Simulation summary

thermal ALD of MoSi2 on Mo/Si-terminated tetragonal MoSi2(110) from Mo(N(CH3)2)4, then SiH3N(CH3)2, doses: 10 Pa for 2 s then 100 Pa for 10 s, with 5 s purges by a mean-field microkinetic model on r²SCAN+rVV10//rev-vdW-DF2 (worse than guessing on published processes) (remark: this model missed its lab check; growth from the precursor alone may be false; the model has no sink for the precursor's carbon, so any that stays limits growth; saturation is unsure, as dense layers rebuild the surface; no growth of MoSi2, with solid C favoured; that may be false, as this functional puts deposition too far uphill; the precursor alone deposits more if its residues can form a compound; not yet steady) → net number of Mo atoms deposited per unit area per cycle at 400 °C 0.068 atoms/nm², net number of Si atoms deposited per unit area per cycle at 400 °C 0.14 atoms/nm²
thermal ALD of Mo5Si3 on Si-terminated Mo5Si3(110) from MoF6, then Si2H6, doses: 10 Pa for 2 s then 100 Pa for 10 s, with 5 s purges by a mean-field microkinetic model on r²SCAN+rVV10//rev-vdW-DF2 (worse than guessing on published processes) (remark: this model missed its lab check; some by-products' volatility is assumed; saturation is unsure, as dense layers rebuild the surface; no growth of Mo5Si3; that may be false, as this functional puts deposition too far uphill; the amount may depend on the film's assumed reach) → net number of Mo atoms deposited per unit area per cycle at 200 °C 0.00 atoms/nm², net number of Si atoms deposited per unit area per cycle at 200 °C 0.00 atoms/nm², net number of Mo atoms deposited per unit area per cycle at 300 °C 0.099 atoms/nm², net number of Si atoms deposited per unit area per cycle at 300 °C 0.20 atoms/nm²
Mo(C$_6$H$_6$)(CO)$_3$ + CH$_3$CH$_2$I + H$_2$ thermal ALD of Mo on an Mo(110) substrate, reactants dosed in the order listed, doses: 10 Pa for 2 s then 100 Pa for 10 s then 100 Pa for 10 s, with 5 s purges by a mean-field microkinetic model on RPBE//rev-vdW-DF2 (worse than guessing on published processes) (remark: this model missed its lab check; the model has no sink for the precursor's carbon, so any that stays limits growth; self-limited growth, with solid Mo2C favoured; the precursor alone deposits more if its residues can form a compound; not yet steady; growth that counts as self-limited may still rise with the dose) → net number of Mo atoms deposited per unit area per cycle at 200 °C 4.8 atoms/nm²
thermal ALD of Mo2N on Mo/N-terminated β-Mo2N(001) from Mo(C6H6)2, then NH3, then H2, doses: 10 Pa for 2 s then 100 Pa for 10 s then 100 Pa for 10 s, with 5 s purges by a mean-field microkinetic model on rev-vdW-DF2 (worse than guessing on published processes) (remark: this model missed its lab check; the model lacks some of a nitride's states, so a lack of growth may be false; the model has no sink for the precursor's carbon, so any that stays limits growth; saturation is unsure, as dense layers rebuild the surface; no growth of Mo2N, with solid C favoured; that may be false, as this functional puts deposition too far uphill) → net number of Mo atoms deposited per unit area per cycle at 400 °C 0.0080 atoms/nm², net number of N atoms deposited per unit area per cycle at 400 °C 0.0080 atoms/nm²